Task: estimate the r²SCAN+rVV10 result for antipolar o-Hf<sub>0.5</sub>Zr<sub>0.5</sub>O<sub>2</sub> (Pbca) with 12.5% of cation sites occupied by Sc and 6.25% by W (zero stress, one Hf<sub>13</sub>Zr<sub>13</sub>Sc<sub>4</sub>W<sub>2</sub>O<sub>64</sub> special quasirandom structure (SQS)).
Answer: mean q<sub>B</sub>(Sc) 2.14 e, mean q<sub>B</sub>(Hf) 2.73 e, mean q<sub>B</sub>(Zr) 2.69 e, mean q<sub>B</sub>(W) 3.14 e and mean q<sub>B</sub>(O) -1.33 e